When the reaction Rh(cyclo[C(CHCH3)CHCHCHCH])(chd)* → Rh(chd)* + cyclo[C(CHCH3)CHCHCHCH]* on Rh(100) (chd: 1,3-cyclohexadiene) is calculated with r2SCAN+rVV10//rev-vdW-DF2 (remark: this method puts whole depositions too far uphill; a bond is so stretched that an adsorbate may be little more than its pieces; an adsorbate's ring lies on the surface, and has nearly left its metal), the surface reaction energy ΔE, each adsorbate in its own cell is -0.11 eV.

We ran r2SCAN ΔSCF on an Al atom (bonded to 5 O at 1.79 to 2.04 Å; 4.8 Å into the amorphous Al2O3 from the electrode's outer plane) in a stack of Al2O3 (amorphous) between the (110) faces of two molybdenum electrodes (remark: atoms' shifts narrowly missed their lab check; one small model of the interface; the stack has a lower, rebuilt form; the shift's zero is unsure by a few tenths of an eV; the frozen core made Al's shifts 12% off in test molecules) and found that its core-level shift (CLS) of Al 2p from its mean binding energy in amorphous Al2O3 between 3 and 5.5 Å from the metal is -0.04 eV.